Computed values

Task: estimate the PBE+D3(BJ) result for rhombohedral As2Te2Se in R3m.
Answer: shear modulus (Hill average) 31.00 GPa, Young's modulus (Hill average) 77.42 GPa, elastic constant C11 104.5 GPa, elastic constant C12 30.71 GPa and elastic constant C13 35.80 GPa

Q: What does MACE-MPA-0+D3(BJ) (machine-learned potential) give for monoclinic ordered ZnSe0.75Te0.25 in Cm?
A: The shear modulus (Hill average) is 23.70 GPa and the Young's modulus (Hill average) is 62.77 GPa.

Q: What does MACE-MPA-0 (machine-learned potential) give for cubic WO3?
A: The shear modulus (Hill average) is 112.7 GPa, the Young's modulus (Hill average) is 286.3 GPa, the energy relative to the P6/mmm structure is -2.67 meV/atom, the Poisson's ratio (Hill average) is 0.271, the longitudinal speed of sound in a polycrystal is 7.320 km/s and the transverse speed of sound in a polycrystal is 4.104 km/s.

Task: estimate the SevenNet-0 (machine-learned potential) result for monoclinic PtPd4RuSi3 in Pm.
Answer: shear modulus (Hill average) 22.54 GPa and Young's modulus (Hill average) 64.61 GPa

Task: estimate the PET-OMat-S+D3(BJ) (machine-learned potential) result for trigonal ordered Ga0.625Al0.375Se in P3m1.
Answer: shear modulus (Hill average) 17.88 GPa, Young's modulus (Hill average) 44.62 GPa, elastic constant C11 91.67 GPa, elastic constant C12 25.59 GPa, elastic constant C13 8.42 GPa and elastic constant C33 34.14 GPa

Task: estimate the MACE-MPA-0 (machine-learned potential) result for HfCrTiN3 in P3m1 (remark: not the ground state).
Answer: shear modulus (Hill average) 115.8 GPa, Young's modulus (Hill average) 300.2 GPa, elastic constant C11 396.8 GPa, elastic constant C12 167.8 GPa, elastic constant C13 166.3 GPa and elastic constant C33 415.1 GPa

Task: estimate the PET-OMAD-S (machine-learned potential) result for rhombohedral Zr3TeSe3S2 in R3.
Answer: shear modulus (Hill average) 20.36 GPa, Young's modulus (Hill average) 48.50 GPa, elastic constant C11 96.33 GPa, elastic constant C12 19.72 GPa, elastic constant C13 6.00 GPa and elastic constant C33 26.89 GPa

Task: estimate the r²SCAN result for Sr2Si in Fm-3m (on the lattice of Ca2Si).
Answer: shear modulus (Hill average) 20.37 GPa, Young's modulus (Hill average) 54.91 GPa, elastic constant C11 96.17 GPa, elastic constant C12 42.02 GPa and elastic constant C44 16.82 GPa

Task: estimate the Stillinger-Weber (force field) result for Cd2Hg2S3Se in P3m1.
Answer: shear modulus (Hill average) 29.80 GPa, Young's modulus (Hill average) 76.77 GPa, elastic constant C11 102.7 GPa, elastic constant C12 40.60 GPa, elastic constant C13 37.25 GPa and elastic constant C33 107.7 GPa

Task: estimate the r²SCAN result for cubic Cs2ReCl6 in Fm-3m.
Answer: shear modulus (Hill average) 7.23 GPa, Young's modulus (Hill average) 18.35 GPa, elastic constant C11 20.93 GPa, elastic constant C12 9.44 GPa, elastic constant C44 8.43 GPa and largest spin moment on one atom 2.485 μB

Task: estimate the PET-OMat-S (machine-learned potential) result for orthorhombic CdHgZnTe3 in Imm2.
Answer: shear modulus (Hill average) 15.58 GPa and Young's modulus (Hill average) 40.87 GPa

Q: What does MACE-MPA-0+D3(BJ) (machine-learned potential) give for MgZnGe2O6 in R3?
A: The shear modulus (Hill average) is 79.17 GPa, the Young's modulus (Hill average) is 205.9 GPa, the elastic constant C11 is 341.1 GPa, the elastic constant C12 is 141.5 GPa, the elastic constant C13 is 85.25 GPa and the elastic constant C33 is 265.8 GPa.

Q: What does PET-OMat-S (machine-learned potential) give for Co2AgAl2 in R-3m?
A: The shear modulus (Hill average) is 48.03 GPa, the Young's modulus (Hill average) is 127.6 GPa, the elastic constant C11 is 182.3 GPa, the elastic constant C12 is 106.5 GPa, the elastic constant C13 is 71.97 GPa and the elastic constant C33 is 251.8 GPa.

Task: estimate the MACE-MPA-0 (machine-learned potential) result for tetragonal LiGaO2 in P41212.
Answer: shear modulus (Hill average) 42.76 GPa, Young's modulus (Hill average) 109.9 GPa, elastic constant C11 122.6 GPa, elastic constant C12 60.63 GPa, elastic constant C13 62.42 GPa and elastic constant C33 154.1 GPa

Q: What does SevenNet-l3i5 (machine-learned potential) give for monoclinic ordered Sn0.25Ge0.75Se in Cm?
A: The shear modulus (Hill average) is 15.46 GPa and the Young's modulus (Hill average) is 40.36 GPa.

Task: estimate the SevenNet-0 (machine-learned potential) result for orthorhombic MgMoO4 in Cmcm.
Answer: shear modulus (Hill average) 33.06 GPa, Young's modulus (Hill average) 81.76 GPa, Poisson's ratio (Hill average) 0.236, longitudinal speed of sound in a polycrystal 5.103 km/s, transverse speed of sound in a polycrystal 2.998 km/s and elastic Debye temperature 411.8 K

Task: estimate the PBEsol result for cubic Ti3Cu in Pm-3n.
Answer: shear modulus (Hill average) 59.17 GPa, Young's modulus (Hill average) 154.7 GPa, elastic constant C11 238.2 GPa, elastic constant C12 81.57 GPa, elastic constant C44 49.00 GPa and Poisson's ratio (Hill average) 0.307

Task: estimate the PET-OMAD-S (machine-learned potential) result for HfZrNbN3 in P3m1.
Answer: shear modulus (Hill average) 140.5 GPa, Young's modulus (Hill average) 357.1 GPa, elastic constant C11 427.8 GPa, elastic constant C12 142.3 GPa, elastic constant C13 202.6 GPa and elastic constant C33 384.7 GPa

Task: estimate the PET-OMAD-S+D3(BJ) (machine-learned potential) result for tetragonal AgAlSi2N4 in I-4.
Answer: shear modulus (Hill average) 94.12 GPa, Young's modulus (Hill average) 247.2 GPa, elastic constant C11 301.1 GPa, elastic constant C12 188.4 GPa, elastic constant C13 175.6 GPa and elastic constant C33 304.4 GPa

Q: What does PET-OMat-S (machine-learned potential) give for Sn2CGe in Cm?
A: The shear modulus (Hill average) is 34.80 GPa and the Young's modulus (Hill average) is 88.90 GPa.

Q: What does MACE-MPA-0 (machine-learned potential) give for LaYTa2O8 in P2?
A: The shear modulus (Hill average) is 57.48 GPa, the Young's modulus (Hill average) is 150.0 GPa, the Poisson's ratio (Hill average) is 0.304, the longitudinal speed of sound in a polycrystal is 5.260 km/s, the transverse speed of sound in a polycrystal is 2.789 km/s and the elastic Debye temperature is 390.3 K.

Q: What does PET-OMat-S (machine-learned potential) give for cubic AgCuPtSn in F-43m?
A: The shear modulus (Hill average) is 14.01 GPa, the Young's modulus (Hill average) is 40.47 GPa, the elastic constant C11 is 121.4 GPa, the elastic constant C12 is 121.0 GPa, the elastic constant C44 is 45.78 GPa and the Poisson's ratio (Hill average) is 0.444.

Q: What does bond-order (force field) give for tetragonal ordered CdSe0.5Te0.5 in P-4m2?
A: The shear modulus (Hill average) is 18.79 GPa, the Young's modulus (Hill average) is 49.28 GPa, the energy relative to the P3m1 structure is -9.21 meV/atom, the Poisson's ratio (Hill average) is 0.311, the longitudinal speed of sound in a polycrystal is 3.426 km/s and the transverse speed of sound in a polycrystal is 1.792 km/s.

Q: What does GFN1-xTB (tight binding) give for monoclinic Ti2VCN2 in C2/m (C2/m order)?
A: The shear modulus (Hill average) is 113.2 GPa, the Young's modulus (Hill average) is 292.7 GPa, the highest zone-centre vibration of the computed cell is 587.2 cm⁻¹, the energy relative to the Immm order is 36.64 meV/atom, the Poisson's ratio (Hill average) is 0.293 and the longitudinal speed of sound in a polycrystal is 8.073 km/s.